Zr2NbMn2 [Immm, no. 71] by PET-OMat-S (machine-learned potential) => compression modulus 135 GPa
VFeAs2 [Pmc21] by MACE-MPA-0 (machine-learned potential) => compression modulus 126 GPa
SrTiN2O8 [C2/c, no. 15] by SevenNet-0+D3(BJ) (machine-learned potential) => compression modulus 78 GPa
antifluorite Rb2O [Fm-3m] by AM05 => compression modulus 24 GPa
MgNb2S4 [Imm2, no. 44], external pressure of 4 GPa by DFT (PBEsol) => compression modulus 112 GPa
D0a TaNi3 by r2SCAN meta-GGA => compression modulus 244 GPa
Ta4MoSi3C8 [P3m1, no. 156] by PET-OMat-S (machine-learned potential) => compression modulus 192 GPa
HfFeIr2 [P4/mmm] by r2SCAN meta-GGA (remark: doubtful: it relaxed to a cell whose proportions differ from the given one's by over 8%) => compression modulus 238 GPa